Sr$_{3}$Ca$_{4}$ intermetallic in I4/mmm by DFT-PBEsol -> density of electronic states g(E) within roughly 0.2 eV on either side of the Fermi level 1.331 states/eV per atom, elastic stiffness coefficient c$_{11}$ 15.36 GPa, elastic stiffness coefficient c$_{12}$ 15.37 GPa, elastic stiffness coefficient c$_{13}$ 13.12 GPa, elastic stiffness coefficient c$_{33}$ 18.54 GPa, elastic stiffness coefficient c$_{44}$ 16.16 GPa
Ni2Si in Pmmn, (010) surface, 7.5 Å film by r2SCAN+rVV10 -> density of electronic states g(E) within roughly 0.2 eV on either side of the Fermi level 0.611 states/eV per atom